DFT results

According to r2SCAN+D3(BJ), TiHf₂Se₃Te₃ (space group P3m1) (+4.5% uniaxial strain along [11-20]) has a softest optical mode frequency at q = 0 (negative if unstable) of 16.93 1/cm.

At the HSE level, Cs₂TeSOF₄ (space group Cm) (remark: doubtful: it includes the strain energy of another functional's geometry) shows a ΔEf of -1.90 eV atom⁻¹.

According to PET-MAD-S 1.6 (machine-learned potential), ordered Ta₀.₅Nb₃.₅Al₀.₅Ga₀.₅Ge (space group P1) has an arithmetic mean of the Voigt and Reuss shear moduli of 101.0 GPa, a modulus of elasticity (Hill average) of 251.2 GPa, an ω_max(Γ) of the simulation cell of 406.3 1/cm, a ΔH_mix relative to Ta₈AlGaGe₂ (P422) and Nb₈AlGaGe₂ (P422) of -0.065 meV/atom, a ν (Hill average) of 0.243 and a longitudinal sound speed in the polycrystalline material of 5.842 km/s.

At the GGA-PBEsol level, double perovskite TaAlSr₂O₆ (space group Fm3̄m) (+1.2% uniaxial strain along [001]) shows a strain energy of 1.239 meV/atom and a uniaxial stress σ (positive in tension) of 2.941 GPa.

According to rVV10, LaBr₂I (space group R3̄m) has a softest optical mode frequency at q = 0 (negative if unstable) of 36.55 1/cm.

According to AM05, MgZrIrMn (space group F-43m) has a calculated electronic band gap of 0.00 eV.

At the r²SCAN level, ordered Zr₀.₂₅Ti₀.₇₅TaSi (space group I4mm) shows an atomic volume of 16.9 A^3/atom.

According to GGA-PBEsol, PdPtFeTa (space group I4̄m2) (-1% biaxial strain in the (001) plane) has an atomic volume of 14.2 A^3/atom.

According to HSE, SnSi₂ (space group I4̄m2) (at 2 GPa) has a calculated electronic band gap of 0.78 eV.

According to r²SCAN, NbAlO₄ (space group I4₁md) has a CBM effective mass of 2.00 mₑ.

At the GGA-PBEsol level, C5Ge2Si3 (space group Imm2) shows an atomic volume of 11.8 A^3/atom.

According to r²SCAN, Zn₃Be₂STe₄ (space group R3m) (remark: without LO-TO splitting) has a highest-frequency Γ mode without LO–TO splitting of 574 1/cm.